DFT results

* zircon-type lutetium vanadate, uniaxial strain ε = +1% along [110]: hybrid DFT (HSE06) calculated bandgap energy 4.4 eV [expt.: unstrained LuVO4 (I41/amd): band gap 3.8 eV (single crystal)]
* Be2Hg2MgTe5 (Imm2): r2SCANh calculated bandgap energy 1.4 eV
* Mg4CaSrO6 (C2/m), biaxially strained by +1% in the (001) plane: DD-RSH-CAM calculated bandgap energy 6.5 eV
* Al4Ga3Ba2Ge (P-4m2), biaxially strained by +3% in the (001) plane: hybrid DFT (HSE06) calculated bandgap energy 0.0 eV
* SnPbTeSe (Pmm2), uniaxial strain ε = -1.5% along [100]: DFT (r2SCAN) calculated bandgap energy 0.2 eV
* T1-phase NaNbO3 (Cmcm): hybrid DFT (HSE06) calculated bandgap energy 3.1 eV [expt.: NaNbO3 (orthorhombic perovskite, Pbcm): band gap 3.45 eV]
* Kr (Im-3m), at 4 GPa: r2SCAN+D3(BJ) calculated bandgap energy 8.4 eV [expt.: Kr (solid, Fm-3m) at ambient pressure: band gap 11.7 eV]
* GaNaTe2 (P-4m2), +1% biaxial (001) strain at constant perpendicular cell length: DFT (r2SCAN) calculated bandgap energy 0.6 eV
* TiSc3P2 (P63/mmc), under 6 GPa pressure: hybrid DFT (HSE06) calculated bandgap energy 0.0 eV
* Pd7Sn3 (C2/m): MN15-L calculated bandgap energy 0.0 eV
* WCu3 (Fm-3m), -3.6% biaxial strain in the (001) plane: DFT (r2SCAN) calculated bandgap energy 0.0 eV
* Sc2P2Se3Te3 (Pm), under 4 GPa pressure: DFT (r2SCAN) calculated bandgap energy 0.3 eV
* InPd2Hf (P4/mmm), uniaxial strain ε = -1.5% along [100]: HSEsol calculated bandgap energy 0.0 eV [expt.: unstrained InPd2Hf (Heusler, Fm-3m): band gap 0 eV (a metal, no gap)]
* In5AlP6 (Pm), +1.5% biaxial strain in the (010) plane: DFT (r2SCAN) calculated bandgap energy 1.1 eV
* Zn2AuCdY4 (Pmm2): r2SCAN+rVV10 calculated bandgap energy 0.0 eV
* MgSrBaS2I2 (I4mm): DFT (r2SCAN) calculated bandgap energy 2.8 eV